{"formula": "MgO", "case": "Li-N pair (Li_{Mg}–N_{O}), charge +1, spin 1/2, about C1 symmetry, nucleus: Mg with 5 O at 2.04 to 2.12 Å and 1 N at 2.32 Å, 2.32 Å from the atom with the most spin, mean of 2 alike", "xc": "r2SCAN on HSE06 geometries", "remark": "this charge is never the stable one; the isotropic part lacks core polarization", "isotropic hyperfine constant a(²⁵Mg) [MHz]": -1.78, "anisotropic ²⁵Mg hyperfine coupling constant b (A∥ = a + 2b) [MHz]": -1.10}